Calculated properties

Within HSE06-D3(BJ)//r²SCAN+rVV10, the reaction Sc* + 3 F* + 3 HBr(g) → Sc vacancy + ScBr3(g) + 3 HF(g) at a top Sc atom (originally bonded to 6 F) on ScF3 (100) facet at its site of sixfold coordination (1.62 nm^2 surface supercell) (remark: r2SCAN+rVV10 missed its lab check on which materials etch; includes a rearrangement of the surface; the vacancy's form may be peculiar to r2SCAN+rVV10) is found to have an overall ΔE per removed atom of 5.17 eV.
Within r²SCAN, an O atom (neighbours Ga at 1.84 Å (which has 4 O), Zn at 1.92 Å (4 O), Zn at 2.15 Å (4 O), Zn at 2.32 Å (4 O); 2.53 Å from the defect) at an O vacancy holding one H (charge +1; as H on metal; the missing O was bonded to 4 Zn; nearest metals Zn at 1.7 Å, Zn at 2.0 Å, Zn at 2.2 Å, Zn at 2.7 Å and Zn at 3.2 Å) in amorphous GaZnO_x (Ga/Zn = 1/2) (remark: not checked against measurements; a learned potential made the glass; without the cell's charged background, about 0.2 eV higher per unit of positive charge; with the core hole its sign may differ) is found to have an initial-state contribution to the O 1s binding energy shift from the average over O atoms in the defect-free film of 0.02 eV and a defect-induced initial-state shift in the O 1s binding energy of the same atom of 0.32 eV.
A Re atom occupying an In lattice site (Re_In) in cubic In2O3 (on In bonded to 6 O at 2.18 Å on average, magnetization 2 μB per cell at charge +2 and 3 μB per cell at charge +1, not the lowest-energy form at charge +2) was studied in HISS + one-dimensional multiphonon theory with HSE06 coupling (remark: other routes probably dominate; such values missed their lab check badly, and real capture can be far faster), where its electron trapping cross-section at 300 K, direct multiphonon mechanism, trap charge +2 before capture equals 6.3e-17 cm².
A Ge–Na defect pair (Ge_Si–Na_i) in α-quartz SiO2 (charge 0, spin 1/2, about C1 symmetry, nucleus: Na with 6 O at 2.19 to 2.41 Å, part of the defect, 2.76 Å from the atom with the most spin) was studied in HSE (remark: this charge is never the stable one), where its sodium-23 electric quadrupole coupling constant eQV_zz/h equals -3.86 MHz, its asymmetry parameter η equals 0.43 and its integrated spin magnetization in the atom's Voronoi volume equals 0.001 electrons.
interstitial O in amorphous In-Ga oxide (In:Ga = 1:1) (at a site where it rests at charge 0 as a peroxide ion, with O bonded to Ga at 2.00 Å, In at 2.16 Å, and O bonded to In at 2.22 Å, In at 2.34 Å, In at 2.53 Å, Fermi level at the conduction band minimum, against ½O2) was studied in DD-PBE0 (remark: a learned potential made the glass; not checked against measurements, and a related check on crystals missed; a single hole may be bound too weakly; one site in one model; includes a lasting rearrangement of the glass), where its formation energy at charge -1 equals 0.09 eV.
Within r²SCAN, one impact of a neutral 25 eV Ar atom on OH/H co-terminated Si(100)-(2×1), one of each per dimer, OH aligned on one side of the row (incidence along the normal, b = 0.97 Å to H at height 2.0 Å above the top and b = 0.73 Å to O at height 1.5 Å above the top, aimed 0.1 Å from the highest Si atom, slab at 0 K) (remark: not checked against measurements; a longer run might end differently; one trajectory, not a mean) is found to have a post-impact energy of the relaxed slab and all species leaving it, kinetic energy excluded, with respect to the original slab and the isolated projectile of 3.38 eV.
Within r²SCAN ΔSCF, an In atom (with a share of the trapped electrons; neighbours O at 2.08, 2.12 and 2.13 Å; nearest metal Ga at 2.65 Å; 2.03 Å from the defect) at an O vacancy holding one H (charge -1; as H on metal; the missing O was bonded to 1 In, 1 Ga and 1 Zn; nearest metals Ga at 1.5 Å, Zn at 1.9 Å, In at 2.0 Å, Zn at 3.4 Å and Zn at 3.7 Å) in amorphous In-Ga-Zn-O (In:Ga:Zn = 2:1:2) (remark: not checked against measurements; a learned potential made the glass; it may ionize in a larger cell; metals trap two of the electrons, and in HSE06 such forms are almost never as stable as charge +1; without the cell's charged background, about 0.2 eV higher per unit of positive charge) is found to have an In 3d XPS binding energy shift vs. the mean over In atoms in the defect-free film of -0.82 eV.
Within LDA on r²SCAN+rVV10 geometries, a free-standing (101) film of 6 cation layers cut from tetragonal (P42/nmc) ZrO2 (indexed on a 3.6 × 3.6 × 5.2 Å cell, bare, doped with 1 N for O and 1 F for O per 45 Å² cell, dopants in the outermost cation layer) (remark: not checked against measurements) is found to have a N substitution energy, HF and NH3 consumed and H2O produced of 0.880 eV per N and a doping-induced shift of the dopant-side vacuum level relative to the far-side vacuum level of -0.21 eV.
Within r²SCAN+rVV10, a shorted Hf0.5Zr0.5O2 FeCAP (Pca21 phase, (001) orientation) with RuAl(110) on both sides (8 cation planes thick, ordered alloy, CsCl-type RuAl strained to fit the film, abrupt single-domain model, polarization counted from cubic fluorite, with 1/2 F added for each outermost cation at its top interface, polarized away from the top interface, at the interface that the polarization points away from) (remark: not checked against measurements) is found to have an areal number density of film O to electrode Ru contacts of 6.3 per nm², a closest O(film)···Ru(electrode) contact of 2.06 Å, an interatomic distance averaged over O(film)···Ru(electrode) contacts of 2.16 Å, an areal number density of film F to electrode Ru contacts of 1.3 per nm², a closest F(film)···Ru(electrode) contact of 2.25 Å and an interatomic distance averaged over F(film)···Ru(electrode) contacts of 2.25 Å.
Within DD-r²SCAN, a Cl–Zn defect pair (Cl_O–Zn_Al) in corundum (Al2O3) (minimum-energy configuration at every charge state) (remark: the supercell may bias an open shell's anisotropy; not checked against measurements) is found to have a lowest eigenvalue of the elastic dipole tensor in charge state +1, with the Fermi level at the VBM (positive for lattice expansion) of 24.2 eV, a middle principal elastic dipole moment at charge +1, Fermi level at VBM (sign convention: positive expands the crystal) of 26.9 eV and a largest principal elastic dipole component, q = +1, Fermi level referenced to and set at the VBM (positive sign for lattice dilation) of 38.5 eV.
The etch step *Ga + *AsH + HF(g) + NH3(g) → *Ga-F + *AsH-H + NH3(g) (HF splitting its H-F bond over Ga and AsH, with NH3 as the proton's relay) on OH/H-terminated GaAs(110) (OH on every top Ga, H on every top As) (1.35 nm^2 surface supercell) was studied in transition-state theory on ωB97M-V//r²SCAN+rVV10 (remark: not checked against measurements; the products lie above the transition state; the surface is metastable, as it has a lower form), where its log10 of the kinetic constant in s⁻¹ for going from an intermediate over the transition state at 25 °C equals -18.3, its log10 of the kinetic constant in s⁻¹ for going from an intermediate over the transition state at 250 °C equals -4.0 and its log10 of the kinetic constant in s⁻¹ for going from an intermediate over the transition state at 600 °C equals 3.8.
Within r²SCAN, H_i in amorphous SnO2 (remark: a learned potential made the glass; not checked against measurements; only 6 of 18 sites gave a value; in r2SCAN it would probably ionise first at some sites) is found to have a σ of the lowest single-hop Em over sites (H transfer from metal to metal, charge -1) of 0.77 eV.
MoCl4 on Al-precovered Mo(110) (14.3 Al/nm²) (cell cross-section 1.12 nm^2) was studied in optB88-vdW//rev-vdW-DF2 (remark: the same calculation in rev-vdW-DF2 missed its lab check on clean surfaces; it may split as it lands; an adsorbed state may be short-lived), where its shift in adsorption energy vs. the clean surface (positive if weaker) equals 2.09 eV.
polar Pca2₁ ZrO2 containing Ho on 6.25% of cation sites together with compensating O-site vacancies on 1.56% of O sites (0 GPa, Zr30Ho2O63 quasirandom supercell, single configuration, single domain, 1-axis on the long axis, 3-axis on the polarization vector as defined from cubic fluorite) was studied in r²SCAN+rVV10 (remark: not checked against measurements), where its elastic modulus C44 equals 82 GPa, its elastic modulus C55 equals 77 GPa and its elastic modulus C66 equals 111 GPa.
Within HISS, a C atom occupying a La lattice site (C_La) in hexagonal La2O3 (total magnetic moment 1 μB for q = -2 and 2 μB for q = -3, metastable configuration at q = -2) (remark: one charge is never the lowest (negative U); the same atoms are lower as another defect; the host also self-traps holes; such values missed their lab check) is found to have a vertical emission energy for recombination of a valence band hole with the defect in charge state -3 of 2.66 eV and a Franck-Condon photoionization energy for hole release from charge -2 of 5.37 eV.
the reaction SiH3Cl* → SiH3* + Cl* on Si-terminated CoSi2(111) precovered with 9.9 Cl per nm² (1.12 nm² cell) was studied in r²SCAN+rVV10//rev-vdW-DF2 (remark: the same calculation in rev-vdW-DF2 missed its lab check on clean surfaces' barriers; the layer has a lower arrangement that the search missed; the saddle has no imaginary mode on a rigid slab; the layer rearranges into a higher form than its reference, and a lower one may exist; may include a further rebuilding of the surface; DFT didn't follow the whole path; it binds differently on the clean surface), where its transition-state energy relative to that on the clean surface, both referenced to the gas phase equals 2.54 eV.
Within DD-r²SCAN, a S–H defect pair (S_N–H_i) in GaN (total magnetic moment 1 μB for q = +1 and 0 μB for q = 0, metastable configuration at q = +1) (remark: one charge is never the lowest (negative U); the pair isn't bound at some charges; such values missed their lab check) is found to have a PL FWHM (0 K, electron capture, initial charge +1) of 0.59 eV and an emission FWHM at 0 K for hole capture in charge state 0 of 0.44 eV.
The band of the antisymmetric C-H stretch of CH3 bonded to C (one mode per cell) at the reacting site before the step Et* + H* → C2H6 (earlier: C2H6 dissociates at a bond to H) on Rh(111) (clean) (supercell cross-section 1.0 nm²) was studied in GGA-PBEsol (remark: not checked against measurements), where its surface-normal component of the infrared intensity per cell equals 0.1 km/mol.
Within TASK, an H interstitial defect near the Al2O3–Al0.25Ga0.75N(0001) interface (4.6 Å from interface 2 into the amorphous Al2O3 layer, N-polar Al0.25Ga0.75N(000-1) in contact with a-Al2O3, +1 charge state bonded to 1 O, -1 charge state bonded to 1 Al) (remark: one site in one model; its depth differs with its charge; the same calculation in HSE06 missed its lab check) is found to have an effective electron correlation energy, U_eff, of the defect in charge state 0 of -3.71 eV.
Within rev-vdW-DF2, a 5-layer stack of InSe in AbbA CaaC BccB CaaC AbbA stacking (site letters run upward through the stack, cations lowercase and anions uppercase) (remark: not checked against measurements) is found to have a vacuum-aligned VBM (upper-side vacuum) of -5.589 eV and a conduction band minimum relative to the top vacuum level of -5.064 eV.
Within r²SCAN, an O atom (bonded to 1 In, 2 Ga and 1 Zn; 3.25 Å from the defect) at an O vacancy holding one H (charge -1; as H on metal; the missing O was bonded to 3 Ga; nearest metals Ga at 1.5 Å, Ga at 2.1 Å, Ga at 2.4 Å, Ga at 3.7 Å and Ga at 3.8 Å) in amorphous In-Ga-Zn-O (In:Ga:Zn = 1:4:1) (remark: such values missed their lab check; a learned potential made the glass; metals trap two of the electrons, and in HSE06 such forms are almost never as stable as charge +1) is found to have a C_Q(¹⁷O) of 3.11 MHz and an electric field gradient asymmetry parameter of 0.22.
a-InGaZnO4 containing one V_O (cooling rate = 270 K/ps) (first shell of O site = 1 In + 1 Ga + 2 Zn, mean, n = 6 sites) was studied in HSE (remark: a learned potential made the glass; not checked against measurements; the RPA puts such levels lower in energy; some of its traps are shallow in r2SCAN, and may ionise in a larger cell), where its (+2/0) level's depth below the conduction band minimum equals -0.16 eV.
Within harmonic transition-state theory on rev-vdW-DF2, the reaction SiH2I2* → SiHI2* + H* on Si-terminated tetragonal MoSi2(112) precovered with 9.7 CO per nm² (1.24 nm² cell) (remark: this method missed its lab check on clean surfaces' barriers; the surface itself rearranges; the layer rearranges into a lower form than its reference; an adsorbed state may be short-lived; the layer has a lower arrangement that the search missed; counts from the reactant's rearranged layer; the top may be too high, as its layer is in a higher form than the reactant's; may include a further rebuilding of the surface) is found to have a log10 of the rate constant of the forward reaction in s⁻¹ at 200 °C of -26.2, a log10 of the rate constant of the forward reaction in s⁻¹ at 300 °C of -19.3 and a log10 of the rate constant of the forward reaction in s⁻¹ at 400 °C of -14.4.
Within rev-vdW-DF2, the band of the bend of CH bonded to two C and Pt (mixed with the C-C stretch of CH bonded to two C and Pt; the highest in wavenumber of 6 such; one mode per cell) at the reacting site after the step Pt(MeCp)Me3 → C9H15Pt* + H* (Pt(MeCp)Me3 dissociates at a C-H bond of the ring's methyl) on Ir(111) + 1/4 ML O (fcc hollows, 2×2) (supercell cross-section 1.0 nm²) (remark: such values missed their lab check in r2SCAN+rVV10; the product may have lower forms) is found to have an ω_harm of 1343 cm^-1.
Within rev-vdW-DF2, the band of the antisymmetric N-H stretch of weakly hydrogen-bonded NH2 bonded to Si (one mode per cell) at the reacting site after the step N-H* + HfCl4 → N-HfCl3* + HCl on amorphous Si3N4 at surface coverages of 4.3 nm⁻² for NH2 and 4.3 nm⁻² for NH (supercell cross-section 1.2 nm²) (remark: such values missed their lab check in r2SCAN+rVV10; one small patch, and a learned potential made the glass; the product may have lower forms) is found to have an ω_harm of 3462 cm^-1.
Within DD-r²SCAN, a native Si interstitial (Si_i) in 3C-SiC in F-43m (spin-polarized, total moment 1 μB at charge state +3 and 2 μB at charge state +2) (remark: the spin is unsure; depends on the cell's size) is found to have a mass-weighted lattice relaxation ΔQ between the +3 and +2 charge states of 0.38 amu^½ Å and a max. atomic displacement, +3/+2 of 0.03 Å.
Within r²SCAN, an O atom (bonded to 3 Ga; 3.93 Å from the defect) at an O vacancy (charge 0; the missing O was bonded to 2 Ga; nearest metals Ga at 1.4 Å, Ga at 1.6 Å, Ga at 2.7 Å, Ga at 3.6 Å and Ga at 3.6 Å) in amorphous Ga2O3 (remark: not checked against measurements; a learned potential made the glass; with the core hole its sign may differ) is found to have an initial-state contribution to the O 1s binding energy shift from the average over O atoms in the defect-free film of -0.38 eV and a defect-induced initial-state shift in the O 1s binding energy of the same atom of -0.06 eV.
Within HSE, Pt on Ti's site in rutile TiO2 in P42/mnm (charge -1, spin 1/2, about D2h symmetry, nucleus: Pt with 6 O at 2.02 to 2.08 Å, part of the defect and with the most spin) (remark: transition-metal guests' couplings missed their lab check; the orbital term is left out, and may be large) is found to have an anisotropic ¹⁹⁵Pt hyperfine coupling constant b (A∥ = a + 2b) of 194 MHz.
Within DD-PBE0 on HSE06 geometries, a La–Y defect pair (La_Hf–Y_Hf) in monoclinic HfO2 (charge -1, spin 1/2, about C1 symmetry, nucleus: Hf with 7 O at 2.03 to 2.30 Å, 4.0 Å from the atom with the most spin) (remark: this charge is never the stable one; the isotropic part lacks core polarization) is found to have a Hf-177 isotropic HFCC of 7.56 MHz and an axial part (A∥ − A_iso)/2 of the ¹⁷⁷Hf hyperfine tensor of 3.38 MHz.
Within RPBE//rev-vdW-DF2, the reaction RuCl2(CO)3* → RuCl2(CO)2* + CO* on Al-terminated RuAl(100) precovered with 5.6 CH3 per nm² (cell cross-section 1.07 nm^2) (remark: the layer rearranges into a higher form than its reference, and a lower one may exist; any barrier to entering the layer is left out) is found to have an ETS − E(gas-phase reactant) of 0.70 eV.
Within LAK on r²SCAN geometries, an In atom (with a share of the trapped electrons; neighbours O at 2.16, 2.19, 2.48 and 2.56 Å; nearest metal Ga at 2.61 Å; 1.82 Å from the defect) at an O vacancy with one H 3.2 Å away (charge -1; as H on metal; the missing O was bonded to 3 Ga; the metals nearest to the vacant site are Ga at 1.6 Å, In at 1.8 Å, Ga at 2.1 Å, Ga at 3.1 Å and Ga at 3.4 Å) in amorphous InGaO_x (In/Ga = 1/5) (remark: such values missed their lab check, which had only other elements; a learned potential made the glass; metals trap two of the electrons, and in HSE06 such forms are almost never as stable as charge +1; the sign means little, as η is near 1) is found to have an indium-115 quadrupolar coupling C_Q of 301 MHz and an electric field gradient asymmetry parameter of 0.96.
Within DD-RSH-CAM, an Au atom occupying a Sb lattice site (Au_Sb) in orthorhombic Sb2S3 (Wyckoff position 4c, coordinated by 6 S at an average distance of 2.84 Å) is found to have a maximum stable charge state, q_max of 2 e and a minimum stable charge q_min of -2 e.